Task: estimate the SevenNet-0+D3(BJ) (machine-learned potential) result for ordered Ga0.75Al0.25As [Cm, #8].
Answer: formation energy -0.3 eV per atom

Task: estimate the DFT (PBEsol) result for FeCo10Ni [Pmm2, #25] (at 15 GPa).
Answer: magnetic moment 1.5 μB per atom

Q: What does r2SCAN meta-GGA give for Rh2In3 [P-3m1, #164]?
A: The lattice constant a is 4.488 Å, the lattice constant c is 5.493 Å, the density is 9.536 g/cm³ and the mean distance to the nearest neighbour is 2.723 Å.

Q: What does HLE17 give for PbSnS3 [Cmcm, #63]?
A: The theoretical band gap is 1.2 eV.
Measurements on PbSnS3 (orthorhombic, Pnma) find a band gap of 1.05 eV.

Task: estimate the MACE-MPA-0 (machine-learned potential) result for sodium bismuth sulfide [I41/amd, #141] (uniaxially strained by +0.5% along [110]).
Answer: energy relative to the unstrained cell 0.129 meV/atom and uniaxial stress, positive in tension 0.343 GPa

Task: estimate the HSE06+D3(BJ) result for AlSCl [P21/m, #11].
Answer: theoretical band gap 4.9 eV

Q: What does MACE-MPA-0 (machine-learned potential) give for NpCuAsO [P4/nmm]?
A: The elastic constant C44 is 52.59 GPa, the Poisson's ratio (Hill average) is 0.296, the longitudinal speed of sound in a polycrystal is 3.896 km/s, the transverse speed of sound in a polycrystal is 2.097 km/s and the elastic Debye temperature is 277.8 K.

Q: What does DFT-LDA give for kesterite CZTS (at 16 GPa)?
A: The theoretical band gap is 0.6 eV.

Q: What does HSE06 hybrid DFT give for Hf3AlN2 [Immm, #71]?
A: The density of states within about 0.2 eV of the Fermi level is 0.235 states/eV per atom.

Task: estimate the revTPSS result for ZrTiO4 [I41md] (at 12 GPa).
Answer: hole mass (harmonic mean over directions) 1.854 m_e

Task: estimate the MS1 result for BeCuGaTe3 [Cc, #9].
Answer: electron effective mass 0.25 electron masses

Task: estimate the DFT (PBEsol) result for NiMoSb2 [P63/mmc, #194].
Answer: volume 18 Å³ per atom

Task: estimate the PBEsol+U result for delafossite PdCoO2.
Answer: density of states within about 0.2 eV of the Fermi level 0.123 states/eV per atom

Task: estimate the MACE-MPA-0 (machine-learned potential) result for Bi2RuFeO6 [P4/mmm, #123].
Answer: volume 13 Å³ per atom

Q: What does HSE06 hybrid DFT give for YNaGe2S4 [P2/m]?
A: The theoretical band gap is 1.8 eV.

Q: What does OFR2 give for TaIr2 [Fd-3m, #227]?
A: The formation energy is -0.2 eV per atom.